DFT results

formula & symmetry & system & functional & result \\
\hline
PbBiO$_2$F & P2$_1$/m & (010) surface, 7.7 Å film & DFT-HSE06 & mean nearest-neighbour (NN) spacing 2.190 angstrom; slab thickness between the outermost nuclei 6.014 angstrom; separation of the closest pair of atoms 2.101 angstrom \\
Ba$_3$Ag$_2$Sn$_2$ & C2/m & (010) surface, 9.9 Å film & DFT-r2SCAN & mean nearest-neighbour (NN) spacing 3.076 angstrom; slab thickness between the outermost nuclei 7.680 angstrom; separation of the closest pair of atoms 2.789 angstrom \\
Co3Al & Fm-3m & (110) surface, 5.9 Å film & DFT-PBEsol & mean nearest-neighbour (NN) spacing 2.374 angstrom; slab thickness between the outermost nuclei 4.330 angstrom; separation of the closest pair of atoms 2.336 angstrom \\
Ru$_2$Ni$_3$Al$_5$ & Cmmm & (100) surface, 8.1 Å film & DFT-r2SCAN & mean nearest-neighbour (NN) spacing 2.477 angstrom; slab thickness between the outermost nuclei 6.236 angstrom; separation of the closest pair of atoms 2.384 angstrom \\
ordered Mg$_{0.5}$Hg$_{0.5}$S & - & thin (010)-oriented layer, about 9 Å thick (on the ordered crystal's own axes), with Zn for the outermost Hg & DFT-PBEsol & mean nearest-neighbour (NN) spacing 2.350 angstrom; thickness excluding van der Waals radii 7.725 angstrom; nearest-neighbor distance between a substituted site and the rest of the film 2.224 angstrom \\
NaP & - & thin (001)-oriented layer, about 10 Å thick, with Cs for the outermost Na & DFT-PBEsol & mean nearest-neighbour (NN) spacing 2.607 angstrom; thickness excluding van der Waals radii 10.62 angstrom; nearest-neighbor distance between a substituted site and the rest of the film 3.271 angstrom \\
Ni$_2$AsSe$_2$ & P6$_3$/mmc & nanosheet, 1 layer & r2SCAN+D3(BJ) & mean nearest-neighbour (NN) spacing 2.372 angstrom; thickness excluding van der Waals radii 4.843 angstrom; lattice parameter a 3.562 angstrom \\
Al$_2$B$_2$P$_3$As & P3m1 & (11-20) surface, 8.8 Å film & DFT-HSE06 & mean nearest-neighbour (NN) spacing 2.096 angstrom; slab thickness between the outermost nuclei 8.592 angstrom; separation of the closest pair of atoms 1.849 angstrom \\